Calculated properties

According to r2SCAN, Bi1 Mg1 Sc1 in P4/nmm, #129 has a density of 6.047 g/cm³, a mean distance to the nearest neighbour of 2.988 Å, a lattice constant a of 4.590 Å, a lattice constant c of 7.252 Å and a mean distance from the Sc site to its 12 nearest neighbours of 3.180 Å.

At the PBEsol level, Ag4 Bi3 Cd4 Sb1 in I4mm, #107 shows a density of 9.706 g/cm³, a mean distance to the nearest neighbour of 2.920 Å, a lattice constant a of 6.402 Å, a lattice constant c of 13.61 Å and a mean distance from the Cd site to its 9 nearest neighbours of 3.047 Å.

At the r2SCAN level, sphalerite-type CdSe shows a density of 5.496 g/cm³, a mean distance to the nearest neighbour of 2.658 Å, a lattice constant a of 6.138 Å and a mean distance from the Se site to its 4 nearest neighbours of 2.658 Å. Experimentally, it has a density of 5.66 g/cm³ (zinc blende) and a = 6.04 Å (zincblende, 298 K).

At the rev-vdW-DF2 level, F6 Hg1 Mo1 in P6<sub>3</sub>/mmc, #194 shows a density of 4.639 g/cm³, a mean distance to the nearest neighbour of 2.031 Å and a shortest distance from Mo to another atom of 1.858 Å.

According to r2SCAN+D3(BJ), Mo1 S4 Sn1 in Pmmn, #59 has a density of 4.620 g/cm³, a mean distance to the nearest neighbour of 2.450 Å, a lattice constant a of 3.368 Å, a lattice constant b of 11.88 Å, a lattice constant c of 6.162 Å and a mean distance from the Mo site to its 6 nearest neighbours of 2.423 Å.

According to r2SCAN, Co7 Ni2 in Immm, #71 has a density of 9.125 g/cm³, a mean distance to the nearest neighbour of 2.468 Å, a lattice constant a of 2.468 Å, a lattice constant b of 3.508 Å, a lattice constant c of 22.27 Å and a mean distance from the Co site to its 12 nearest neighbours of 2.475 Å.

According to r2SCAN+D3(BJ), Sb1 Se4 Te1 in C2/m, #12 (R-3m ordering) has a density of 5.787 g/cm³ and a mean distance to the nearest neighbour of 2.793 Å.